DFT results

| crystal | system | method | result |
|---|---|---|---|
| surface reaction CH3C(C)C(CH2)CH2_ads → CH3C(C)C(CH)CH2_ads + H_ads on single-crystal Ru(10-15) | - | rev-vdW-DF2 | C-H distance in the transition state (breaking bond) 1.64 Å; magnitude of the transition state's imaginary frequency (rigid slab) 882 cm-1; net Bader charge on the adsorbate in the transition state -0.91 e; zero-point correction to the forward barrier -0.15 eV |
| surface reaction CHCCH_ads → CHCC_ads + H_ads on single-crystal Mo(111) | - | rev-vdW-DF2 | C-H distance in the transition state (breaking bond) 1.50 Å; magnitude of the transition state's imaginary frequency (rigid slab) 1020 cm-1; net Bader charge on the adsorbate in the transition state -1.83 e; zero-point correction to the forward barrier -0.16 eV |
| surface reaction C6H6(ads) + O(ads) → cyclo[CCHCHCHCHCH](ads) + OH(ads) on Ir(111) | - | rev-vdW-DF2 | C-H distance in the transition state (breaking bond) 1.41 Å; H-O distance in the transition state (forming bond) 1.31 Å; magnitude of the transition state's imaginary frequency (rigid slab) 1679 cm-1; net Bader charge on the adsorbate in the transition state -0.77 e; zero-point correction to the forward barrier -0.16 eV |
| reaction Rh(C2H4)2(Cp)* → Rh(cyclo[CCHCHCHCH])(C2H4)2* + H* on Rh(111) precovered with 5.1 H per nm² | cell cross-section 1.57 nm^2 | rev-vdW-DF2 | C-H distance in the transition state (breaking bond) 1.56 Å; magnitude of the transition state's imaginary frequency (rigid slab) 743 cm-1; net Bader charge on the adsorbate in the transition state 0.07 e; zero-point correction to the forward barrier -0.12 eV |